DFT results

Co [#225], suspended 0.48 nm diameter [100]-oriented nanowire, 6 atoms per unit cell; r²SCAN on rescaled PBEsol geometries; largest atomic magnetic moment: 2.02 μB; lowest atomic magnetic moment (negative if opposed to the largest): 1.93 μB; net sum of the atomic magnetic moments (per 6-atom cell): 11.94 μB